{"formula": "pristine aluminum (111) substrate", "case": "surface Al atom (bonded to 9 Al, and to W of the adsorbate; level with the adsorbate-free surface's top heavy atom; Al-Al 2.76 to 2.86 Å, Al-adsorbate W 2.55 Å) beside reacted WF6 (split into F5W (on Al) and F (on Al)), surface coverage 0.91 nm⁻²", "xc": "r2SCAN on r2SCAN+rVV10 geometries", "remark": "other products may be lower", "Bader charge of Al (ground state) [e]": 0.43, "Bader charge of Al (with the core hole, counting its charge) [e]": -1.35}
{"formula": "amorphous Al2O3 surface at a coverage of 7.2 F atoms per nm²", "case": "surface Al atom (bonded to 2 O and F, and to Cl of the adsorbate; 1.6 Å below the adsorbate-free surface's top heavy atom) beside reacted BCl3 (split into BCl2 (on O) and Cl (on Al)), surface coverage 0.90 nm⁻²", "xc": "r2SCAN on r2SCAN+rVV10 geometries", "remark": "one small patch, and a learned potential made the glass; the surface is metastable, as it has a lower form; other products may be lower", "Bader charge of Al (ground state) [e]": 2.47, "Bader charge of Al (with the core hole, counting its charge) [e]": 2.87}
{"formula": "NH2-terminated AlN(0001) with NH3 replacing NH2 on one in four of the top Al atoms", "case": "Al atom (bonded to 2 C and Cl, and to N of the surface) of intact adsorbed AlMe2Cl, surface coverage 1.00 nm⁻²", "xc": "r2SCAN on r2SCAN+rVV10 geometries", "remark": "the slab has an unscreened polarization field", "Bader charge of Al (ground state) [e]": 2.32, "Bader charge of Al (with the core hole, counting its charge) [e]": 2.40, "adsorbate's gain of Bader electrons with the core hole (which overstates the charge transfer)": 0.22}
{"formula": "Nb2N", "sg": "P-31m, trigonal", "case": "Al interstitial migration", "xc": "r2SCAN", "Bader charge of Al (in the lowest state) [e]": 0.48, "magnetic moment of Al (in the lowest state) [μB]": 0.0, "relaxation volume (in the lowest state) [Å³]": 18.3, "shortest Al-Nb distance (in the lowest state) [Å]": 2.38, "shortest Al-N distance (in the lowest state) [Å]": 2.82}